First-principles data

O vacancy near the interface of amorphous Al2O3 on cubic bixbyite In2O3(001), 7.3 Å into the bixbyite In2O3 from interface 1, at a site bonded to 4 In; HISS (remark: one site in one model; not converged with the cell's size; the same calculation in HSE06 missed its lab check); thermodynamic charge transition level ε(+2/+1) above the valence-band maximum of bixbyite In2O3: 3.35 eV